Calculated properties

## HfTa3C2 in C2/m, monoclinic
SCAN results
calculated E_g: 0.0 eV